[DFT (LDA)] Bi5SbTe6 (space group P3m1): formation energy = -0.16 eV/atom
[DFT-PBE] Ba2Sn2Se3Te3 (space group P-6m2): formation energy = -0.80 eV/atom
[DFT-PBEsol] In3Ga2AlSb6 (indium gallium aluminum antimonide) (space group P3m1): formation energy = -0.06 eV/atom
[DFT (LDA)] ordered Cd0.5Zn0.5S (space group Ima2): formation energy = -0.77 eV/atom
[PBE+D3(BJ)] In2NP (space group P-4m2) (remark: doubtful: it includes the strain energy of another functional's geometry): formation energy = 0.06 eV/atom
[DFT-r2SCAN] Nb3AlC2 (space group P63/mmc): formation energy = -0.69 eV/atom
[DFT-PBE] intermetallic AuAg2 (space group I4/mmm) (remark: doubtful: it includes the strain energy of another functional's geometry): formation energy = 0.01 eV/atom
[PBE+U] EuGd2Ta2O9 (europium gadolinium tantalum oxide) (space group I4/mmm): formation energy = -3.54 eV/atom